Simulation summary

According to r2SCAN+rVV10, a free-standing (001) film of 6 cation layers cut from β (C2/m) Ga2O3 (indexed on a 12.2 × 3.0 × 5.8 Å cell, 2×1 cell, with 2 HF taken up on each face per 37 Å² cell) (remark: not checked against measurements) has a surface stress σ<sub>s</sub> parallel to the 6.08 Å side of the cell (+ tensile, − compressive) of -0.91 N/m, an in-plane surface stress normal to the 6.08 Å lattice vector (positive = tensile) of -0.60 N/m and an absolute in-plane shear surface stress parallel to the 6.08 Å cell edge of 0.00 N/m.

According to r2SCAN+rVV10, a free-standing (11-20) film of 4 cation layers cut from hexagonal (P-3m1) La2O3 (indexed on a 3.9 × 3.9 × 6.1 Å cell, bare) (remark: not checked against measurements) has a surface stress σ<sub>s</sub> parallel to the 6.08 Å side of the cell (+ tensile, − compressive) of -0.39 N/m, an in-plane surface stress normal to the 6.08 Å lattice vector (positive = tensile) of 1.33 N/m and an absolute in-plane shear surface stress parallel to the 6.08 Å cell edge of 0.98 N/m.